DFT results

compound	symmetry	case	functional	remark	result
β-Ga2O3	-	nearest-neighbor Hf(Ga)–V(O) pair	HSE	Hf_Ga–v_O(+3) is lower with its parts further apart	total magnetic moment in charge state +3 0 Bohr magnetons
rhombohedral Ba2Sr2Mg3	R-3m	-	r²SCAN	-	DOS at the Fermi level 0.82 per eV per atom; unrenormalized Sommerfeld coefficient γ_0 13.58 mJ/(mol K²)
SrIrGe	P4/nmm	-	r2SCAN+rVV10	-	Fermi-level density of states 0.40 per eV per atom
orthorhombic MgZn2O3	Imm2	point defect V(Zn)	HSE	further charges may be stable	(2+/0) defect level above the top of the valence band 0.59 eV; (2+/0) defect level below the bottom of the conduction band 2.61 eV
tetragonal CaNiN	P42/mmc	-	r²SCAN	-	principal component of the electric field gradient at the calcium site -2.61 ×10²¹ V/m²; Ca-site field-gradient asymmetry parameter 0.02; absolute value of the nuclear quadrupole coupling constant of calcium 2.58 MHz; highest Ca NQR frequency 0.552 MHz; principal component of the electric field gradient at the nickel site -2.59 ×10²¹ V/m²; Ni-site field-gradient asymmetry parameter 0.14
tetragonal AgAuO2	I4122	197Au Mössbauer spectrum	r²SCAN	-	quadrupolar splitting for Au 2.07 mm/s; principal component of the electric field gradient at the gold site 19.0 ×10²¹ V/m²; Au-site field-gradient asymmetry parameter 0.41
tetragonal Nb3PdAu	I4mm	-	r²SCAN	-	absolute value of the nuclear quadrupole coupling constant of gold 165 MHz; highest Au NQR frequency 82.6 MHz
Ga(010)/Sr-terminated SrVO3(001) interface	-	-	r2SCAN+rVV10	-	interfacial distance 3.13 angstrom
orthorhombic Y3RhIr2In2Sn	Amm2	-	r²SCAN	-	principal component of the electric field gradient at the tin site 0.70 ×10²¹ V/m²; Sn-site field-gradient asymmetry parameter 0.50
tetragonal La2Pd3AuGa4	P-4m2	-	r²SCAN	-	absolute value of the nuclear quadrupole coupling constant of gold 68.2 MHz; highest Au NQR frequency 34.1 MHz
Al7BN8	Cm	O on N's site, site 2a at 0.42 0 0.67, in the growth that favours it most	r2SCAN with HSE06 band edges	further charges may be stable	defect formation energy with E_F halfway between the VBM and CBM -0.59 eV
WO(P2O7)	C2/m	Ta on W's site, in the growth that favours it most	r2SCAN+rVV10 with HSE06 band edges	-	defect formation energy with E_F halfway between the VBM and CBM 1.64 eV
orthorhombic Na2Li2B2O5	Cmcm	at 300 K	r²SCAN	-	lattice thermal conductivity κ_L of an individual 100 nm crystallite along the a axis 4.7 W/(m K)
hexagonal KHgAs	P63/mmc	-	r2SCAN+rVV10	-	absolute value of the nuclear quadrupole coupling constant of mercury 456 MHz; highest Hg NQR frequency 228 MHz
amorphous Co0.82Ta0.18	-	-	r²SCAN	a learned potential made the glass; the density missed its lab check	Young modulus 147.931 GPa; mean coordination by solid-angle shells 12.550; mean bond length by solid-angle shells 2.589 Å
modified spinel Mg2SiO4	-	point defect Mg(i), in the growth that favours it most	r2SCAN with HSE06 band edges	further charges may be stable	charge-state +2 formation energy (E_F at the VB maximum) -3.80 eV; charge-state +1 formation energy (E_F at the VB maximum) 1.72 eV; charge-state 0 formation energy (E_F at the VB maximum) 6.79 eV
hexagonal NpIr3B2	P6/mmm	-	r²SCAN	-	absolute value of the nuclear quadrupole coupling constant of boron 0.115 MHz; highest B NQR frequency 0.058 MHz
orthorhombic CaP4O11	Cmce	point defect Ca(i), in the growth that favours it most	r2SCAN with HSE06 band edges	further charges may be stable	charge-state +1 formation energy (E_F at the VB maximum) -0.48 eV
AgMnInTe3	Cm	-	r2SCAN+rVV10	-	rms displacement of Ag along the a axis at 298 K 0.182 angstrom; root mean square displacement (RMSD) of Ag along the crystallographic b axis at 298 K 0.188 angstrom; root-mean-square displacement of silver along the c axis at 298 K 0.187 angstrom; rms displacement of Mn along the a axis at 298 K 0.147 angstrom; root mean square displacement (RMSD) of Mn along the crystallographic b axis at 298 K 0.152 angstrom; root-mean-square displacement of manganese along the c axis at 298 K 0.146 angstrom
monoclinic AlNbO4	-	point defect Cl(O), site 4i at 0.14 0 0.03, in the growth that favours it most	r2SCAN with HSE06 band edges	-	charge-state +1 formation energy (E_F at the VB maximum) -2.01 eV
orthorhombic CuAuIn	Imma	-	r²SCAN	-	principal component of the electric field gradient at the gold site -28.0 ×10²¹ V/m²; Au-site field-gradient asymmetry parameter 0.10
hexagonal AuVS2	P63/mmc	-	r²SCAN	-	modulus of the V atomic spin moment with SO coupling 0.78 Bohr magnetons
tetragonal CsEu2Cl5	I4/mcm	-	r2SCAN+U	-	paramagnetic Curie–Weiss temperature 9.3 K
orthorhombic BaB2S3O13	Pnma	at 300 K	r²SCAN	-	median heat-carrier lifetime in the most thermally conductive direction 2.8 ps
orthorhombic RbHgNpTe3	Cmcm	-	r2SCAN+rVV10 shifted to the HSE06 gap	-	absorption coefficient at 589 nm from direct transitions 11 per μm; maximum theoretical PV efficiency for a 0.5-micrometer-thick absorber (direct absorption only) 20.0 %
rhombohedral perovskite LaAlO3	-	nearest-neighbor N(O)–N(O) pair	PBE0	the host may rearrange around N_O(+2)	E_b for N(O)^2+ + N(O)^2+ ⇌ (N(O)-N(O))^4+ (> 0 is attractive) 3.39 eV; E_b for N(O)^0 + N(O)^2+ ⇌ (N(O)-N(O))^2+ (> 0 is attractive) 3.20 eV
monoclinic La3ONS2	C2/m	point defect S(N), in the growth that favours it most	r2SCAN with HSE06 band edges	further charges may be stable	charge-state +1 formation energy (E_F at the VB maximum) -1.30 eV; charge-state 0 formation energy (E_F at the VB maximum) 1.58 eV
Cs2CuAuH6	I4/mmm	-	r²SCAN	-	principal component of the electric field gradient at the gold site 91.2 ×10²¹ V/m²; Au-site field-gradient asymmetry parameter 0.00; absolute value of the nuclear quadrupole coupling constant of gold 1206 MHz; highest Au NQR frequency 603 MHz
Y3IrAl3SnGe	P-6	193Ir Mössbauer spectrum	r²SCAN	-	quadrupolar splitting for Ir 0.05 mm/s; principal component of the electric field gradient at the iridium site 0.30 ×10²¹ V/m²; Ir-site field-gradient asymmetry parameter 0.00
tetragonal Rb2AuNpO6	I4/mmm	-	r²SCAN	-	principal component of the electric field gradient at the gold site 6.55 ×10²¹ V/m²; Au-site field-gradient asymmetry parameter 0.00
tetragonal Ba2IrPd3Sb4	P-4m2	-	r²SCAN	-	absolute value of the nuclear quadrupole coupling constant of iridium 44.1 MHz; highest Ir NQR frequency 22.1 MHz
trigonal Sr3Mn4O12	P-3m1	-	HSE	-	largest unsigned sphere-projected magnetic moment among manganese sites 2.69 Bohr magnetons; largest unsigned sphere-projected magnetic moment among oxygen sites 0.66 Bohr magnetons